Simulation summary

r²SCAN gives Rb$_4$PdC$_{16}$Cl$_6$ in Cm a total magnetic moment per atom of 0.00 μB/atom. r²SCAN predicts that pentlandite Co$_8$FeS$_8$ has a formation energy of -0.42 eV/atom. r²SCAN predicts that Sr2MgIF5 in C2/m has a volume per atom of 18.0 Å^3/atom. r²SCAN gives BaTiFeAs$_2$ in I$\bar{4}$m2 a total magnetic moment per atom of 0.40 μB/atom.